{"compound": "K4Sr(CN2)3", "space_group": "Im-3m", "method": "hybrid DFT (HSE06)", "calculated direct band gap [eV]": 5.10, "calculated band gap with SOC [eV]": 4.74}
{"compound": "Pb5(PO4)3Br", "space_group": "P63/m, no. 176", "method": "hybrid DFT (HSE06)", "calculated direct band gap [eV]": 4.70, "calculated band gap with SOC [eV]": 4.00, "calculated SOC-corrected minimum direct gap [eV]": 4.17}
{"compound": "Sr2Pd3AsP2", "space_group": "Immm", "method": "DFT (r2SCAN)", "interband imaginary permittivity ε″ at 0.5 eV": 31, "interband imaginary permittivity ε″ at 0.75 eV": 29, "interband imaginary permittivity ε″ at 1 eV": 19, "interband imaginary permittivity ε″ at 1.25 eV": 14, "interband imaginary permittivity ε″ at 1.5 eV": 14, "interband imaginary permittivity ε″ at 2 eV": 9.6}
{"compound": "Ti2MnFe3", "space_group": "R-3m, no. 166", "method": "DFT (r2SCAN)", "average Bader charge of Ti [e]": 1.25, "average Bader charge of Mn [e]": -0.42, "average Bader charge of Fe [e]": -0.69}
{"compound": "C16H13BrOS", "space_group": "Cc, no. 9", "method": "r2SCAN+rVV10", "electron effective mass m_e* along the c direction [mₑ]": 3.7, "electron effective mass along b [mₑ]": 4.2}
{"compound": "Ba6La2Fe4O15", "space_group": "Cc, no. 9", "method": "r2SCAN+U", "hole effective density of states (Nv) at 300 K [cm⁻³]": 3.1e+20, "ΔE to next VB (same spin) [eV]": 0.00, "energy spacing ΔE between the α- and β-spin valence-band tops [eV]": 0.04}
{"compound": "N3SO2F", "space_group": "Cc, no. 9", "method": "r2SCAN+rVV10", "cell volume per atom [A^3/atom]": 13.6}
{"compound": "DyMnSi", "space_group": "Pnma, no. 62", "method": "DFT (r2SCAN)", "unscreened plasma frequency [eV]": 1.89, "square root of the mean-square Fermi velocity [×10⁵ m/s]": 1.85, "figure of merit ρ_0λ [×10⁻¹⁶ Ω m²]": 27.6, "ω_p,min [eV]": 1.58, "Drude plasma energy (maximum over directions) [eV]": 2.20, "resistivity–mean free path product along the best axis [×10⁻¹⁶ Ω m²]": 20.4}
{"compound": "antiperovskite Ni3CdN", "method": "DFT (r2SCAN)", "reflectivity for light of wavelength 450 nm [%]": 38, "reflectivity for light of wavelength 550 nm [%]": 35, "reflectivity for light of wavelength 633 nm [%]": 39, "reflectivity for light of wavelength 650 nm [%]": 39}
{"compound": "GaVBr4", "space_group": "C2/m", "method": "r2SCAN+U+rVV10", "cell volume per atom [A^3/atom]": 28.5}
{"compound": "Ti5Rh6Ga", "space_group": "Immm, no. 71", "method": "DFT (r2SCAN)", "⟨V_Bader⟩(Ti) [Å^3]": 9.6, "⟨V_Bader⟩(Rh) [Å^3]": 19.1, "⟨V_Bader⟩(Ga) [Å^3]": 11.8}
{"compound": "Sc3Zr", "space_group": "Pmm2", "method": "DFT (r2SCAN)", "electronic density of states at the Fermi level N(E_F) [per eV per atom]": 1.18}
{"compound": "PbIn2S4", "space_group": "Pnma, no. 62", "method": "r2SCAN + spin-orbit coupling", "spin splitting ΔE_VB [meV]": 0.00, "VB spin-splitting coefficient α [eV Å]": 0.00, "conduction-band spin splitting [meV]": 0.00, "linear spin-splitting coefficient of the conduction band [eV Å]": 0.00}
{"compound": "TaPd9Al2", "space_group": "P4/mmm, no. 123", "method": "DFT (r2SCAN)", "modulus of rigidity [GPa]": 75.9, "elastic modulus [GPa]": 201, "Poisson ratio": 0.33, "density ρ [g/cc]": 11.2, "incompressibility K [GPa]": 192, "elastic anisotropy index Aᵁ": 0.88}
{"compound": "Y3Fe7Al2", "space_group": "R-3m, no. 166", "method": "DFT (r2SCAN)", "remark": "metallic, and in good metals electrons carry most of the heat", "bulk/shear modulus ratio": 1.48, "speed of longitudinal sound waves [km/s]": 5.43, "transverse sound velocity [km/s]": 3.24, "Debye velocity [km/s]": 3.58, "Debye temperature T_D [K]": 421, "κ_ph,min [W/m·K]": 1.0}
{"compound": "Ca2InGa7", "space_group": "P-4m2", "method": "DFT (r2SCAN)", "400–700 nm absorption cross section per volume of a sphere in water in the small-particle limit [μm²/μm³]": 9.2, "700–1350 nm absorption cross section per volume of a sphere in water in the small-particle limit [μm²/μm³]": 4.3}
{"compound": "LuFeH5", "space_group": "Cmcm, no. 63", "method": "DFT (r2SCAN)", "cell volume per atom [A^3/atom]": 7.3}
{"compound": "Cs2AgBr7", "space_group": "I4/mmm", "method": "r2SCAN+rVV10", "E_hull [meV/atom]": 60, "cohesive energy [eV atom⁻¹]": 2.45, "density ρ [g/cc]": 4.51}
{"compound": "MgAu3Al", "space_group": "Pmmm, no. 47", "method": "DFT (r2SCAN)", "N_5d(E_F) of Au in states/(eV·Au atom)": 0.069, "N_3p(E_F) of Al in states/(eV·Al atom)": 0.36}
{"compound": "MgAuF6", "space_group": "R-3, no. 148", "method": "DFT (r2SCAN)", "main component V_zz of the EFG tensor at Mg [×10²¹ V/m²]": -2.09, "asymmetry parameter of the electric field gradient at Mg": 0.11, "absolute value of eQV_zz/h at the magnesium nucleus [MHz]": 10.1, "highest nuclear quadrupole resonance frequency of magnesium [MHz]": 3.01, "main component V_zz of the EFG tensor at F [×10²¹ V/m²]": 24.5, "asymmetry parameter of the electric field gradient at F": 0.11}
{"compound": "RbK2PbCl5", "space_group": "Immm, no. 71", "method": "r2SCAN+rVV10", "effective mass of electrons [mₑ]": 0.36}
{"compound": "Y3PoI7", "space_group": "P3m1", "method": "r2SCAN+rVV10", "average Bader charge of Y [e]": 1.92, "average Bader charge of Po [e]": -1.05, "average Bader charge of I [e]": -0.67}
{"compound": "Ca2LaPt2", "space_group": "P21/m, no. 11", "method": "DFT (r2SCAN)", "cell volume per atom [A^3/atom]": 27.9}
{"compound": "Tl4Ni7(PO4)6", "space_group": "Cm, no. 8", "method": "r2SCAN+U", "m_h* (∥ b) [mₑ]": 4.0, "m_h* (2° from a) [mₑ]": 12, "hole mass 2° off the ab-plane normal [mₑ]": 33}
{"compound": "Fr4AtBr3", "space_group": "Cmmm, no. 65", "method": "r2SCAN + spin-orbit coupling", "spin splitting ΔE_VB [meV]": 0.00, "VB spin-splitting coefficient α [eV Å]": 0.00, "conduction-band spin splitting [meV]": 0.00, "linear spin-splitting coefficient of the conduction band [eV Å]": 0.00}
{"compound": "Ag2Au4Zn5", "space_group": "P2/m, no. 10", "method": "DFT (r2SCAN)", "reflectivity for light of wavelength 450 nm [%]": 71, "reflectivity for light of wavelength 550 nm [%]": 76, "reflectivity for light of wavelength 633 nm [%]": 78, "reflectivity for light of wavelength 650 nm [%]": 78}
{"compound": "La2Cu2Zn15", "space_group": "R-3m", "method": "DFT (r2SCAN)", "wavelength of the reflectance dip [nm]": 620, "reflectance at the dip minimum [%]": 62}
{"compound": "Cs2FeSe2", "space_group": "Ibam, no. 72", "method": "r2SCAN+rVV10", "formation energy per atom [eV atom⁻¹]": -1.06}
{"compound": "defect chalcopyrite HgGa2S4", "method": "DFT (r2SCAN)", "effective mass of electrons [mₑ]": 0.23}
{"compound": "Ni4GaGe", "space_group": "Pmc21", "method": "DFT (r2SCAN)", "N_3d(E_F) of Ni in states/(eV·Ni atom)": 0.41, "N_4s(E_F) of Ga in states/(eV·Ga atom)": 0.023, "N_4p(E_F) of Ga in states/(eV·Ga atom)": 0.17, "N_4s(E_F) of Ge in states/(eV·Ge atom)": 0.024, "N_4p(E_F) of Ge in states/(eV·Ge atom)": 0.21}
{"compound": "Ce2CuS4", "space_group": "P21/m, no. 11", "method": "DFT (r2SCAN)", "formation energy per atom [eV atom⁻¹]": -1.80}
{"compound": "Rb2Mg(CO3)2", "space_group": "R-3m", "method": "DFT (r2SCAN)", "average Bader charge of Rb [e]": 0.87, "average Bader charge of Mg [e]": 1.80, "average Bader charge of C [e]": 2.35, "average Bader charge of O [e]": -1.37}